When a substitutional Ge impurity at the Cu site (Ge<sub>Cu</sub>) in Cu<sub>3</sub>Sn [P6<sub>3</sub>/mmc, no. 194] (1 in 18) is calculated with DFT-PBEsol, the density of states within about 0.4 eV of the Fermi level is 0.264 states/eV per atom.

We ran vdW-DF2 on a neutral In-site vacancy (V<sub>In</sub>) (site 1 of 2) in TlIn<sub>4</sub>I<sub>5</sub> [R-3m, no. 166] (30-atom cell, from the pure elements) (remark: doubtful: it includes the strain energy of another functional's geometry) and found that its formation energy is 1.3 eV.

We ran HISS on the (11-20) Mn<sub>3</sub>Fe<sub>2</sub>Co<sub>2</sub> surface [R-3m, no. 166] (4.8 Å film) (remark: doubtful) and found that its density of states within about 0.2 eV of the Fermi level is 0.266 states/eV per atom.

We ran DFT-HSE06 on a neutral S vacancy (site 4 of 4) in Bi5S7 [C2/m] (36-atom cell, Bi-rich) (remark: doubtful: it includes the strain energy of another functional's geometry) and found that its formation energy is -0.3 eV.

We ran DFT-r2SCAN on a neutral P-site vacancy (V<sub>P</sub>) (site 1 of 2) in Y<sub>8</sub>P<sub>3</sub>S<sub>4</sub> [C2/m, no. 12] (30-atom cell) and found that its density of states within about 0.4 eV of the Fermi level is 0.405 states/eV per atom.

We ran DFT-HSE06 on a substitutional La impurity at the Ba site (La<sub>Ba</sub>) (17-fold site) in Ba<sub>3</sub>Ag<sub>8</sub>Ga<sub>3</sub> [P-1, no. 2] (1 in 6) and found that its density of states within about 0.4 eV of the Fermi level is 0.421 states/eV per atom.

We ran DFT-r2SCAN on the (010) Cs<sub>2</sub>AuCuSe<sub>2</sub> surface [C2/m, no. 12] (8.1 Å film) and found that its surface energy is 0.3 J/m².

We ran DFT-PBEsol on a substitutional Au impurity at the Ni site (Au<sub>Ni</sub>) in VNi [P4/nmm, no. 129] (1 in 16) and found that its substitution energy is 0.7 eV.

We ran DFT-r2SCAN on K<sub>2</sub>CdSnS<sub>4</sub> [I-42m, no. 121] and found that its calculated smallest direct gap is 2.738 eV.

We ran DFT-HSE06 on the (11-20) Pt<sub>2</sub>Cu<sub>3</sub>Al<sub>2</sub> surface [R3m, no. 160] (6.9 Å film) and found that its work function is 4.5 eV.

When the (11-20) CrIr surface [P-6m2, no. 187] (6.6 Å film) is calculated with TM, the surface energy is 3.7 J/m².

We ran HISS on a neutral Ge-site vacancy (V<sub>Ge</sub>) (site 5 of 7) in ordered Sn<sub>0.125</sub>Ge<sub>0.875</sub> [Imm2, no. 44] (32-atom cell) and found that its density of states within about 0.4 eV of the Fermi level is 0.125 states/eV per atom.